## tetragonal Ni4AgCuSn2 (space group P4/mmm, tetragonal), -3% equibiaxial strain in (100), other strain components zero
SevenNet-l3i5 (machine-learned potential) results
E_strained − E_unstrained: 26.68 meV/atom
mean in-plane normal stress in the tension-positive convention: -10.96 GPa

## InGaAl2N4 (space group P-42m), +1.6% uniaxial strain along [001]
PET-OMat-S (machine-learned potential) results
E_strained − E_unstrained: 1.610 meV/atom
σ (uniaxial, tension positive): 2.672 GPa

## wurtzite SiGe (space group P6_3mc, hexagonal), under uniaxial strain of -3% in the [11-20] direction
PET-OMAD-S (machine-learned potential) results
E_strained − E_unstrained: 8.043 meV/atom
σ (uniaxial, tension positive): -4.063 GPa

## monoclinic Hf3ZrC2N2 (space group C2/m, monoclinic), biaxially strained by +1.2% in the (001) plane
PET-OMat-S (machine-learned potential) results
E_strained − E_unstrained: 5.486 meV/atom
mean in-plane normal stress in the tension-positive convention: 5.903 GPa

## InGaAlAs3 (space group P3m1), +1.5% uniaxial strain along [11-20]
PBE+D3(BJ) results
E_strained − E_unstrained: 1.355 meV/atom
σ (uniaxial, tension positive): 1.308 GPa

## rhombohedral MnFeCo3Ni3 (space group R-3m, rhombohedral), +1.5% equibiaxial strain in (0001), other strain components zero
MACE-MPA-0 (machine-learned potential) results
E_strained − E_unstrained: 6.732 meV/atom
mean in-plane normal stress in the tension-positive convention: 6.123 GPa

## orthorhombic GaAl5As6 (space group Pmm2, orthorhombic), under uniaxial strain of +1% in the [010] direction
GFN1-xTB (tight binding) results
E_strained − E_unstrained: 0.516 meV/atom
σ (uniaxial, tension positive): 0.746 GPa

## InGaS3 (space group C2/m), -2% biaxial strain in the (100) plane
PET-OMat-S (machine-learned potential) results
E_strained − E_unstrained: 3.083 meV/atom
mean in-plane normal stress in the tension-positive convention: -1.193 GPa

## hexagonal AlCu (space group P-6m2, hexagonal), under uniaxial strain of +2% in the [1-100] direction
EAM (force field) results
E_strained − E_unstrained: 1.861 meV/atom
σ (uniaxial, tension positive): 2.213 GPa

## monoclinic Ga3AlPAs3 (space group Cm, monoclinic), biaxially strained by +2.4% in the (010) plane
GFN1-xTB (tight binding) results
E_strained − E_unstrained: 9.168 meV/atom
mean in-plane normal stress in the tension-positive convention: 2.665 GPa

## rhombohedral Zn2SnSiO6 (space group R3, rhombohedral), biaxially strained by -1.2% in the (0001) plane
MACE-MPA-0 (machine-learned potential) results
E_strained − E_unstrained: 3.787 meV/atom
mean in-plane normal stress in the tension-positive convention: -4.779 GPa

## trigonal MgZn4CdO6 (space group P3m1, trigonal), biaxially strained by -0.8% in the (0001) plane
PET-OMAD-S+D3(BJ) (machine-learned potential) results
E_strained − E_unstrained: 0.855 meV/atom
mean in-plane normal stress in the tension-positive convention: -1.449 GPa